First-principles data

TaMo₂ReSe₈ (Pmm2), Nb(Mo) (site 2 of 2), 1 out of 4 | rev-vdW-DF2 | DOS within ~0.4 eV of E$_F$ 0.365 states/eV per atom | M$_{tot}$ per cell 0.001 μB | largest on-site spin moment 0.000 μB
tetragonal AuAg$_2$ (I4/mmm, tetragonal), $\mathrm{Cu_{Ag}}$, 1 of 18 replaced | DFT-LDA | DOS within ~0.4 eV of E$_F$ 0.273 states/eV per atom
monoclinic MgRh$_2$PdB (P2/m, monoclinic) | r2SCAN meta-GGA | DOS within ~0.4 eV of E$_F$ 0.737 states/eV per atom
tetragonal CaNi$_2$In$_2$ (I4/mmm, tetragonal), $\mathrm{Ca_{In}}^{0}$, 25 atoms per supercell | TM | DOS within ~0.4 eV of E$_F$ 0.617 states/eV per atom
Zn4Ge4Te3Se (P3m1) | DFT (PBEsol) | DOS within ~0.4 eV of E$_F$ 0.374 states/eV per atom | highest zone-center phonon frequency of the computed cell 164.5 cm-1
monoclinic Y$_6$PSe$_3$S$_2$ (C2/m, monoclinic), $\mathrm{Se_{S}}^{0}$, 36 atoms per supercell | HISS | DOS within ~0.4 eV of E$_F$ 0.314 states/eV per atom
trigonal Pd$_3$Ni$_3$Ge$_2$Si (P31m, trigonal) | r2SCAN meta-GGA | DOS within ~0.4 eV of E$_F$ 0.288 states/eV per atom
rhombohedral Hf$_2$ZrTi$_5$N$_8$ (R3m, rhombohedral) | WC | DOS within ~0.4 eV of E$_F$ 0.385 states/eV per atom
HfOsAs (P31m), neutral Os vacancy, 27-atom cell | HSE12s | DOS within ~0.4 eV of E$_F$ 0.299 states/eV per atom
AlB2-type ZrB$_2$, $\mathrm{Co_{Zr}}$, 1 of 8 replaced | DFT-LDA | DOS within ~0.4 eV of E$_F$ 0.247 states/eV per atom | spin polarization near E$_F$ -16.95 % | M$_{tot}$ per cell 1.233 μB | largest on-site spin moment 1.038 μB
V5Si3 (I4/mcm) | r2SCAN meta-GGA | DOS within ~0.4 eV of E$_F$ 0.703 states/eV per atom
Ti4GaGe7 (C2), Al substituting for Ge (site 1 of 5), 1 in 28 | SOGGA | DOS within ~0.4 eV of E$_F$ 0.309 states/eV per atom
orthorhombic EuHgSnS$_4$ (Ama2, orthorhombic), $\mathrm{Ag_{Hg}}$, 1 of 4 replaced | HSE06 hybrid DFT | DOS within ~0.4 eV of E$_F$ 0.215 states/eV per atom | spin polarization near E$_F$ 92.27 % | M$_{tot}$ per cell 27 μB | largest on-site spin moment 6.770 μB
tetragonal U$_2$Co$_2$In (P4/mbm, tetragonal) | r2SCAN meta-GGA | DOS within ~0.4 eV of E$_F$ 1.897 states/eV per atom
monoclinic Ag$_5$Al (Cm, monoclinic), $\mathrm{Si_{Al}}$, 1 of 6 replaced | BEEF-vdW | DOS within ~0.4 eV of E$_F$ 0.266 states/eV per atom
monoclinic Ga$_3$AlN$_2$As$_2$ (Pm, monoclinic) | DFT (PBEsol) | DOS within ~0.4 eV of E$_F$ 0.145 states/eV per atom
tetragonal Zr$_5$ScFe$_4$Cu$_2$ (I4/mmm, tetragonal) | r2SCAN meta-GGA (remark: doubtful: the average over energy may be far from the value at the Fermi level itself, and can even change the other way) | DOS within ~0.4 eV of E$_F$ 0.613 states/eV per atom
tetragonal Y$_4$GeSnSe$_2$ (I$\bar{4}$m2, tetragonal), $\mathrm{Se_{Ge}}^{0}$, 32 atoms per supercell | HSE06 hybrid DFT | DOS within ~0.4 eV of E$_F$ 0.159 states/eV per atom
monoclinic HfTaNbTe$_6$ (Cm, monoclinic) | r2SCAN+D3(BJ) | DOS within ~0.4 eV of E$_F$ 0.513 states/eV per atom | energy of mixing ΔE$_{mix}$ (reference states: HfTa$_2$Te$_6$ and HfNb$_2$Te$_6$, both in space group C2/m) -1.488 meV per atom
TaPt2 (Immm) | AM05 | DOS within ~0.4 eV of E$_F$ 0.521 states/eV per atom
hexagonal Mg$_3$Rh$_2$PdIn$_3$ (P$\bar{6}$2m, hexagonal) | HSE06 hybrid DFT | DOS within ~0.4 eV of E$_F$ 0.349 states/eV per atom
Ru4BeSn7 (Cm), close pair | HSE12s | DOS within ~0.4 eV of E$_F$ 0.425 states/eV per atom
hexagonal ScAs (P6$_3$/mmc, hexagonal), $\mathrm{As_{i}}^{0}$, 32 atoms per supercell | r2SCAN meta-GGA | DOS within ~0.4 eV of E$_F$ 0.210 states/eV per atom
orthorhombic Ta$_4$Cr$_3$ (Cmmm, orthorhombic), $\mathrm{W_{Ta}}$ (15-fold site), 1 of 16 replaced | OFR2 | DOS within ~0.4 eV of E$_F$ 0.847 states/eV per atom